Calculated properties

crystal  symmetry  case  functional  remark  result  lab value
IGZO (InGaZnO4)  P2/m  Hf replacing In next to a Ga vacancy, an ordered alloy  HSE06  the host may rearrange around Hf_In–v_Ga(+1); Hf_In–v_Ga can rearrange into a lower defect; the host may rearrange around v_Ga(0); v_Ga can rearrange into a lower defect  pairing energy ((Hf_In-V_Ga)¹⁺ from Hf_In¹⁺ + V_Ga⁰, positive if bound) 0.17 eV  -
spurrite Ca5Si2O8(CO3)  -  -  r2SCAN with HSE06 band edges  only lower bounds  p-type doping limit above the VBM 1.21 eV  -
potassium orthostannate (K4SnO4)  P-1  -  r2SCAN  -  E above hull 0.0 meV per atom; crystal binding energy relative to isolated atoms 3.68 eV atom⁻¹; ρ 3.13 g/cc; ΔE_f with SOC -1.674 eV atom⁻¹  density 3.12 g/cm³
Al2(CN2)3  R-3c  (01-12) surface, ending in N over C  r2SCAN  -  occupied surface-state energy relative to the VBM 0.26 eV; mean of the two principal surface stresses (tension positive) 0.2 N/m  -